formula, symmetry, case, theory, result
Cd2Zn3S2Se3, Imm2, +0.5% biaxial strain in the (001) plane, DFT-PBEsol, frequency of the lowest Γ-point optical mode (negative values denote imaginary frequencies) 34.89 1/cm
SrRbH2F, "P4/mmm, #123", -, WC, frequency of the lowest Γ-point optical mode (negative values denote imaginary frequencies) -88.56 1/cm
CsI2, "C2/m, #12", applied [010]–[100] shear of +2.25%, DFT-r2SCAN, frequency of the lowest Γ-point optical mode (negative values denote imaginary frequencies) 14.11 1/cm; average high-frequency dielectric constant 4.058; zero-frequency electronic refractive index (directional average) 2.014
LuBaO6I, "P312, #149", -, BLYP, frequency of the lowest Γ-point optical mode (negative values denote imaginary frequencies) 69.86 1/cm
Sc2O2Se, P-3m1, -, DFT-r2SCAN, frequency of the lowest Γ-point optical mode (negative values denote imaginary frequencies) 149.5 1/cm; direction-averaged lattice contribution to the thermal conductivity at room temperature 12.57 W/(m·K); κ_L perpendicular to c at room temperature 13.23 W/(m·K); κ_L along the c axis at room temperature 11.24 W/(m·K); orientation-averaged phonon thermal conductivity at room temperature for isotopically pure material 13.01 W/(m·K)
hexagonal mercury oxide, -, -, HSE06+D3(BJ), frequency of the lowest Γ-point optical mode (negative values denote imaginary frequencies) 39.50 1/cm
Pb4GeSn3, Amm2, -, PET-MAD-S 1.6 (machine-learned potential), frequency of the lowest Γ-point optical mode (negative values denote imaginary frequencies) 23.63 1/cm
Sn2Pd, "Fm-3m, #225", -, DFT-r2SCAN, frequency of the lowest Γ-point optical mode (negative values denote imaginary frequencies) 127.0 1/cm
ordered PbS0.25Se0.5Te0.25, "P4/mmm, #123", "(001) plane strained biaxially by +1%, remaining dimensions unchanged", GFN1-xTB (tight binding), frequency of the lowest Γ-point optical mode (negative values denote imaginary frequencies) -162.4 1/cm
zinc(II) oxide, "P3m1, #156", "(0001) plane strained biaxially by +2.4%, remaining dimensions unchanged", DFT-PBEsol, frequency of the lowest Γ-point optical mode (negative values denote imaginary frequencies) 59.02 1/cm
Na2LiInBr2Cl4, P1, "+1.6% uniaxial strain along [100], other dimensions held", DFT-r2SCAN, frequency of the lowest Γ-point optical mode (negative values denote imaginary frequencies) 49.49 1/cm; average high-frequency dielectric constant 2.705; zero-frequency electronic refractive index (directional average) 1.645
NaScOsH6, F-43m, at 8 GPa, DFT-r2SCAN, frequency of the lowest Γ-point optical mode (negative values denote imaginary frequencies) 202.9 1/cm